Computed values

* monoclinic Sr2N2Cl (C2/c, no. 15), (010) surface, 4.1 Å thick layer: LDA (remark: doubtful: it includes the strain energy of another functional's geometry) specific surface energy 0.9 J/m²
* Ag4Cu (Pmmm), (110) surface, 4.5 Å film: HSE06 calculated Eg 0.0 eV
* monoclinic W2Nb2VCr3C6 (Pm, no. 6): r2SCAN volume 10 Å³ per atom
* monoclinic Ga4Al3N7 (Cm, no. 8), neutral vacancy on the N sublattice (V_N) (site 5 of 7), 28-atom cell, μi = μi(pure element): r2SCAN formation energy 4.6 eV
* trigonal NbSn2S6 (P-31m, no. 162): r2SCAN+D3(BJ) calculated Eg 0.0 eV
* orthorhombic copper germanate, Li substituting for Ge (Li_Ge), 1/6 substitution: N12 (remark: not the ground state) M_tot per cell 5.015 μ_B, maximum site-projected spin moment 0.540 μ_B
* monoclinic RhGaSe3 (P2_1/m, no. 11): sX-LDA (remark: doubtful: differences from other cells or methods may come from unequal k-meshes, smearings or other settings) calculated Eg 1.4 eV
* monoclinic Y2RhSi2 (C2/m, no. 12), Pt substituting for Rh (Pt_Rh), 1/6 substitution: HSE06 substitution energy -0.3 eV
* CuAu-ordered copper aluminum sulfide, Te substituting for S (Te_S), 1/32 substitution: PBEsol substitution energy 1.6 eV
* trigonal SrGaSiH (P3m1, no. 156), (11-20) surface, 8.3 Å thick layer: r2SCAN specific surface energy 0.9 J/m²
* monoclinic Na2CdSiSeS3 (Cm, no. 8): HSEsol electron effective mass m* 0.27 m0
* VCrB2 (Amm2), Ti substituting for V, 1 in 7: PET-OMat-S (machine-learned potential) substitution energy -0.1 eV
* orthorhombic BaInSb (Pnma, no. 62), (001) surface, 9.9 Å thick layer: HSE06 WF 3.3 eV
* AgAs2 (P21/c), (001) surface, 3.9 Å film: rev-vdW-DF2 (remark: doubtful: it includes the strain energy of another functional's geometry) specific surface energy 0.6 J/m²
* hexagonal La3RhPt2Sn3 (P-62m, no. 189): PBEsol D(E) averaged from about 0.2 eV below to about 0.2 eV above EF 0.355 states/eV per atom, GH 49.98 GPa, polycrystalline Young's modulus (Hill) 129.7 GPa, C11 163.6 GPa, C12 62.88 GPa, C13 84.52 GPa
* Mn3Ga2Al2, thin (100)-oriented layer, approximately 8 Å thick, indexed in the unit cell of the ordered structure: HSE06 (remark: doubtful) WF 4.5 eV
* rhombohedral Ti2Fe3As2 (R3m, no. 160), Y substituting for Ti (Y_Ti) (13-fold site), 12.5% Y substitution: vdW-DF2 calculated widest band gap in the vicinity of the Fermi level 0.403 eV, calculated energy gap between occupied and unoccupied states 0.000 eV
* tetragonal Na2MgSnSe4 (I-4, no. 82): PET-OMat-S (machine-learned potential) (remark: doubtful: it relaxed to a cell whose proportions differ from the given one's by over 8%) volume 31 Å³ per atom
* monoclinic YSc2InN4 (P2/m, no. 10): WC hole effective mass (harmonic mean over directions) 0.404 m0
* triclinic In2GeS5 (P1, no. 1): HSE06 calculated Eg 2.8 eV
* tetragonal K2Li2SSe (P4mm, no. 99), As substituting for S (As_S), 1/4 substitution: LDA M_tot per cell 1 μ_B, maximum site-projected spin moment 0.243 μ_B
* InAl3AsSb3 (Amm2), neutral Al vacancy (next to 1 As and 3 Sb), 32-atom cell, from the pure elements: HSE06 (remark: doubtful: it includes the strain energy of another functional's geometry) formation energy 3.7 eV
* Fe8Co2Si (C2/m): PBEsol (remark: without LO-TO splitting) maximum zone-center phonon frequency (no LO-TO splitting) 339 cm⁻¹
* cubic SrW4O12 (Im-3m, no. 229), neutral W self-interstitial (W_i), 34-atom cell, μi = μi(pure element): PET-MAD-S 1.6 (machine-learned potential) (remark: doubtful: the cell's symmetry or starting geometry may have kept it from a lower structure) formation energy 5.6 eV
* tetragonal ScPt6Al (P4/mmm, no. 123), neutral Pt on the Al site (Pt_Al), 32-atom supercell: HSE06 D(E) averaged from about 0.4 eV below to about 0.4 eV above EF 0.604 states/eV per atom
* ZnSiO3 (Ibam), Co substituting for Zn, 1 in 8: HSE06 calculated widest band gap in the vicinity of the Fermi level 4.421 eV, calculated energy gap between occupied and unoccupied states 4.421 eV, M_tot per cell 3 μ_B, maximum site-projected spin moment 2.616 μ_B
* Mn4RhCo3 (I4/mmm), (100) surface, 6.1 Å film: BEEF-vdW magnetization M 2.4 μB/atom
* NaAg3S2 (Fd-3m), neutral S vacancy, 24-atom cell, from the pure elements: PET-MAD-S 1.6+D3(BJ) (machine-learned potential) formation energy 2.4 eV
* tetragonal GeSiO4 (I-4, no. 82): GW (G0W0@r2SCAN) calculated widest band gap in the vicinity of the Fermi level 8.194 eV, calculated energy gap between occupied and unoccupied states 8.194 eV
* Mg3Y3IrAgCu (P3), neutral Ir-on-Mg antisite, 27-atom cell: r2SCAN average outward movement of the atoms coordinating the defect site -0.086 Å, maximum host-atom displacement Δr_max 0.238 Å
* tetragonal Pt4PdNi5 (P4/mmm, no. 123): MACE-MPA-0 (machine-learned potential) (remark: without LO-TO splitting) maximum zone-center phonon frequency (no LO-TO splitting) 229 cm⁻¹
* monoclinic HfNb2Mo8 (C2/m, no. 12), Pb substituting for Nb (Pb_Nb), 16.7% Pb substitution: r2SCAN D(E) averaged from about 0.4 eV below to about 0.4 eV above EF 0.589 states/eV per atom